## chalcopyrite ZnSiP$_2$ (I$\bar{4}$2d)
hybrid DFT (HSE06) results
calculated min. direct gap: 1.99 eV
expt.: smallest direct gap 2.96 eV (300 K, electroreflectance)

## Zn$_2$SiSe$_4$ (I$\bar{4}$)
r²SCAN+rVV10 results
magnetic moment per atom: 0.00 μB/atom

## AgAl2PS6 (Fdd2), (100) surface, slab: large
the study of adsorption in HSE06 (starting from r²SCAN's structures) results
E$_{ads}$ of CO (HSE06): -0.52 eV

## Ge$_3$As$_2$Te$_6$ (P6$_3$mc)
hybrid DFT (HSE06) results
calculated min. direct gap: 0.65 eV

## RbNaSc2O4 (P63/mmc)
hybrid DFT (HSE06) results
magnetic moment per atom: 0.00 μB/atom

## Sr$_2$SnGe$_3$(PO$_4$)$_6$ (P$\bar{1}$)
r²SCANh results
calculated E$_{gap}$: 5.80 eV

## Hf2WC3 (Immm)
DFT (r2SCAN) results
formation enthalpy: -0.68 eV atom⁻¹

## ScCu$_4$Al(111) surface (F$\bar{4}$3m)
RPBE results
O adsorption energy (RPBE): -1.37 eV
*OH adsorption energy ΔE from RPBE: -1.28 eV
RPBE adsorption energy of O relative to that of OH: -0.09 eV

## NbW$_8$Cd (C2/m)
DFT (r2SCAN) results
magnetic moment per atom: 0.00 μB/atom

## Ca2Ru2O7 (Fd-3m), (111) surface
DFT (r2SCAN) results
remark: may be polar
surface energy per unit area: 1.21 J/m^2

## Sr$_2$ZnO$_3$ (Pnma)
DFT (r2SCAN) results
magnetic moment per atom: 0.00 μB/atom

## Th$_4$RhSn$_4$ (P$\bar{4}$3m)
DFT (r2SCAN) results
volume: 30.9 Å³ per atom

## Ag$_2$PbBeS$_4$(110) surface (I$\bar{4}$)
r²SCAN+rVV10 results
surface energy per unit area: 0.55 J/m^2

## Pa3Pt (P42/mcm)
DFT (r2SCAN) results
magnetic moment per atom: 0.32 μB/atom

## Ta$_2$NF$_7$ (C2/m)
hybrid DFT (HSE06) results
magnetic moment per atom: 0.00 μB/atom

## In15IrV15AsO64 (P1)
r²SCAN with spin-orbit coupling results
Δ$_{SO}$ (r2SCAN+SOC): 0.511 eV
VBM spin splitting (r2SCAN): 13 meV
r2SCAN k-linear spin-splitting coefficient at the VBM: 0.09 eV Å
Rashba contribution to the spin texture at the valence band edge (r2SCAN): 14 %
uniaxial share of the spin texture around the valence band maximum, calculated with r2SCAN: 93 %

## AgZnF$_4$ (Pc)
DFT (r2SCAN) results
shear modulus of elasticity: 25 GPa
Young's modulus: 68 GPa

## VCrSnSb (P3m1)
DFT (r2SCAN) results
magnetic moment per atom: 0.00 μB/atom

## SeO$_2$ (P2$_1$2$_1$2$_1$)
r²SCAN+rVV10 results
density: 4.26 g/cm^3
E$_{hull}$ (compound itself excluded from the hull): 24 meV per atom
cohesive energy: 3.53 eV atom⁻¹
expt.: SeO2 (downeyite, P42/mbc): density 4.161 g/cm³ (X-ray)

## orthorhombic CoSe$_2$
DFT (r2SCAN) results
shear modulus of elasticity: 52 GPa
Young's modulus: 133 GPa

## LaInAs$_2$ (P3m1)
HSE06 with spin-orbit coupling results
HSE06 direct–fundamental gap difference including SOC: 0.00 eV
SOC-induced band gap narrowing (HSE06): 0.10 eV

## Ti$_9$Ge$_2$N$_8$ (P6$_3$/mmc)
DFT (r2SCAN) results
density: 5.66 g/cm^3
E$_{hull}$ (compound itself excluded from the hull): 30 meV per atom
cohesive energy: 6.32 eV atom⁻¹
Fermi-level density of states: 0.40 per eV per atom

## Ti$_2$FeIn$_2$ (I4/mmm)
DFT (r2SCAN) results
magnetic moment per atom: 0.00 μB/atom

## CdIn$_3$GeN$_5$ (C222$_1$)
DFT (r2SCAN) results
formation enthalpy: -0.07 eV atom⁻¹

## K$_2$BaO$_2$(0001) surface (P$\bar{3}$m1)
r²SCAN+rVV10 results
IE (semilocal DFT): 1.46 eV
electron affinity (semilocal DFT): -1.30 eV

## Ni13Fe2O16 (C2/m), (20-1) surface
DFT (r2SCAN) results
surface energy per unit area: 1.06 J/m^2

## Ni$_2$P(11$\bar{2}$1) surface (P$\bar{6}$2m)
DFT (r2SCAN) results
r2SCAN molecular adsorption energy of H$_2$O: -0.45 eV

## GaAlSb2 (R3m)
DFT (r2SCAN) results
volume: 29.2 Å³ per atom

## Sr$_2$PtTiO$_6$ (P2$_1$/c)
DFT (r2SCAN) results
density: 7.06 g/cm^3
E$_{hull}$ (compound itself excluded from the hull): 0 meV per atom
cohesive energy: 5.67 eV atom⁻¹

## Sr(NO$_3$)$_2$ (Pa$\bar{3}$)
DFT-PBEsol results
calculated min. direct gap: 3.86 eV

## NiInRh2O6 (R3)
DFT (r2SCAN) results
shear modulus of elasticity: 63 GPa
Young's modulus: 171 GPa

## Li31MnO8SCl15 (P4mm)
PBE0 results
formation enthalpy: -1.89 eV atom⁻¹